Simulation summary

Task: estimate the r²SCAN result for MoGeSi (Pnma, No. 62).
Answer: shear modulus 172 GPa and Young's modulus 400 GPa

Q: What does r²SCAN give for PaTc₃B₂ (P6/mmm, No. 191)?
A: The shear modulus is 35 GPa and the Young's modulus is 100 GPa.

Q: What does r²SCAN give for CuTaS₃ (Pnma, No. 62)?
A: The shear modulus is 28 GPa and the Young's modulus is 71 GPa.

Task: estimate the r2SCAN+rVV10 result for Cu₂CdGeTe₂Se₂ (C2, No. 5).
Answer: shear modulus 23 GPa and Young's modulus 62 GPa

Q: What does r²SCAN give for ScTc2 (Fd-3m)?
A: The shear modulus is 32.2 GPa and the Young's modulus is 91.8 GPa.

Q: What does r²SCAN give for HgBeF₄ (Cmcm, No. 63)?
A: The shear modulus is 14 GPa and the Young's modulus is 36 GPa.

Q: What does r²SCAN give for Hf₂TiN (Immm, No. 71)?
A: The shear modulus is 90 GPa and the Young's modulus is 229 GPa.

Task: estimate the r2SCAN+rVV10 result for Cs2Ba2SrO4 (R-3m).
Answer: shear modulus 16 GPa and Young's modulus 42 GPa